compound	symmetry	system	method	remark	result
Ga4Te2SeS	-	neutral Ga vacancy defect (Vac_Ga) (site 5 of 8) in a sheet, pure-element reservoirs, 32-atom supercell	HSE06	doubtful: it includes the strain energy of another functional's geometry	formation energy 2.7 eV
KHg2AlS4	I222	-	r2SCAN+D3(BJ)-ATM	-	volume 25 Å³/atom
Cs2RbKCd4P4	C2/m	-	HSE06	-	volume 31 Å³/atom
Sn6S2SeTe3 (010) surface	C2/m	12.9-Å-thick slab	HISS	-	theoretical band gap 1.1 eV
TaPt5 (010) surface	C2/m	7.8-Å-thick slab	PBEsol	-	work function 5.3 eV
ScAl2Si2 (0001) surface	P-3m1	12.3-Å-thick slab	SCAN+rVV10	doubtful: it includes the strain energy of another functional's geometry	surface energy 1.1 J/m2
Ti3Pt2Ni	P21/m	-	PBEsol	-	density of states within about 0.4 eV of the Fermi level 0.945 states/eV per atom
double perovskite barium lutetium tantalate	-	-	HISS	-	theoretical widest gap near the Fermi level 5.888 eV; theoretical gap between filled and empty levels 5.888 eV
Ag2HgGeS2Te2	Fmm2	neutral Ge vacancy, 32-atom cell, from the pure elements	r2SCAN	-	formation energy 2.4 eV
Pd2Ni6N	Fm-3m	-	SevenNet-l3i5 (machine-learned potential)	-	shear modulus (Hill average) 57.10 GPa; Young's modulus (Hill average) 156.6 GPa; elastic constant C11 275.2 GPa; elastic constant C12 166.6 GPa; elastic constant C44 59.04 GPa; Poisson's ratio (Hill average) 0.371
La2FeZnC	P4/mmm	-	HSEsol	-	density of states within about 0.4 eV of the Fermi level 0.429 states/eV per atom; shear modulus (Hill average) 50.00 GPa; Young's modulus (Hill average) 128.3 GPa; elastic constant C11 204.0 GPa; elastic constant C12 29.05 GPa; elastic constant C13 30.76 GPa
Mg3CdS4	P-43m	Hg substituting for Cd, 1 in 8	PBEsol	-	substitution energy 0.9 eV
HgPbO3 (11-20) surface	R-3	11.6-Å-thick slab	MS1	-	electron affinity 6.4 eV
Pt8PdAl2 (001) surface	C2/m	5.9-Å-thick slab	WC	-	work function 4.9 eV
CdSnO2	Pm	neutral O vacancy (site 2 of 6), 24-atom cell	r2SCAN+rVV10	-	mean outward shift of the defect site's first shell of neighbours -0.121 Å; largest shift of a host atom 0.344 Å
CoGa2	P21/m	Cd substituting for Ga (11-fold site), 1 in 24	optB88-vdW	doubtful: it includes the strain energy of another functional's geometry	substitution energy 0.8 eV
ordered Sn1.5Si1.5N4	Imm2	-	PBEsol	-	bulk modulus 224 GPa
Mg3TiRh4	P4/mmm	neutral Rh vacancy defect (Vac_Rh), 32-atom supercell	HSE06	-	density of states within about 0.4 eV of the Fermi level 0.296 states/eV per atom
Cu2HfSe3	P21/m	-	PBEsol	-	formation energy -0.7 eV/atom
SrBiO3	R-3	-	r2SCAN	-	theoretical smallest direct gap 1.508 eV
PtCuGa4 (101) surface	P4/mmm	10.1-Å-thick slab	WC	-	density of states within about 0.2 eV of the Fermi level 0.387 states/eV per atom
BaSrTa2N2O4	Cm	-	MACE-MPA-0 (machine-learned potential)	-	highest zone-centre vibration of the computed cell 913.0 cm⁻¹
SrTl2SnCl6	R3	-	DD-RSH-CAM	-	theoretical widest gap near the Fermi level 5.493 eV; theoretical gap between filled and empty levels 5.493 eV
Sn4Sb3Te	Cmmm	neutral Sb vacancy (site 1 of 2), 32-atom cell, from the pure elements	PET-MAD-S 1.6 (machine-learned potential)	-	formation energy 0.9 eV